Simulation summary

BiCmBr6 (C2); r²SCAN+rVV10; nearest neighbours (Cm–Br) 2.86 Å; nearest neighbours (Bi–Br) 2.87 Å